Simulation summary

We ran PET-MAD-S 1.6 (machine-learned potential) on ordered Mg<sub>2</sub>Sc<sub>3</sub>Hf<sub>0.5</sub>Zr<sub>0.5</sub> in I4/mmm, No. 139 (biaxially strained by -2% in the (001) plane) and found that its volume is 23 Å^3/atom.

We ran DFT-HSE06 on CoPt<sub>4</sub>Ge<sub>3</sub> in I4/mmm, No. 139 (with the lattice vectors of CoPt<sub>4</sub>Cu<sub>3</sub>) and found that its computed VBM–CBM gap is 0.0 eV.